formula  symmetry  case  measured  functional  remark  result
rock-salt ZrN  Fm-3m  -  -  DFT-PBE  -  density of electronic states g(E) within roughly 0.4 eV on either side of the Fermi level 0.309 states/eV per atom
Sc₂PBr₃  P4/mmm  -  -  DFT (LDA)  -  density of electronic states g(E) within roughly 0.4 eV on either side of the Fermi level 0.354 states/eV per atom; G_H 38.73 GPa; isotropic Young's modulus in the Voigt–Reuss–Hill (VRH) scheme 97.50 GPa; elastic stiffness coefficient c11 153.3 GPa; elastic stiffness coefficient c12 26.23 GPa; elastic stiffness coefficient c13 12.90 GPa
NbReSi₄  P-1  -  -  DFT-PBE  -  density of electronic states g(E) within roughly 0.4 eV on either side of the Fermi level 0.207 states/eV per atom
Nb₅C₂N₃  Cm  neutral native C interstitial (Cᵢ), 30-atom cell  -  DFT-r2SCAN  -  density of electronic states g(E) within roughly 0.4 eV on either side of the Fermi level 0.261 states/eV per atom
Pt  Fm-3m  -  -  AM05  -  density of electronic states g(E) within roughly 0.4 eV on either side of the Fermi level 1.491 states/eV per atom
SrCaIr3O8  R3m  F substituting for O (site 3 of 4), 1 in 16  -  DFT-PBEsol  -  density of electronic states g(E) within roughly 0.4 eV on either side of the Fermi level 0.444 states/eV per atom
B20 NiSi  -  Ge-on-Si substitution (Ge_Si), 25% Ge  -  DFT-PBE  -  density of electronic states g(E) within roughly 0.4 eV on either side of the Fermi level 0.385 states/eV per atom
Ti3Co3Ge2Si  P3  As substituting for Ge (next to 3 Co and 6 Ti), 1 in 6  -  DFT-PBEsol  -  density of electronic states g(E) within roughly 0.4 eV on either side of the Fermi level 0.767 states/eV per atom
CSi₇  Amm2  -  -  GFN1-xTB (tight binding)  -  density of electronic states g(E) within roughly 0.4 eV on either side of the Fermi level 0.172 states/eV per atom
NiAs-type SnCu  -  neutral H interstitial (Hᵢ), 32-atom cell  -  DFT-r2SCAN  -  density of electronic states g(E) within roughly 0.4 eV on either side of the Fermi level 0.291 states/eV per atom
Hf₄ZrCN₄  Imm2  -  -  rev-vdW-DF2  -  density of electronic states g(E) within roughly 0.4 eV on either side of the Fermi level 0.279 states/eV per atom; mixing energy relative to Hf₄ZrN₅ and Hf₄ZrC₅ in the Immm structure -25.62 meV atom⁻¹
rhombohedral BiFeO₃  R3c  -  ordered moment = 3.75 μB (R3c, for Fe)  DFT-PBE  not the ground state  density of electronic states g(E) within roughly 0.4 eV on either side of the Fermi level 0.581 states/eV per atom; spin polarisation near the Fermi level -51.70 %; maximum local spin moment 3.236 μB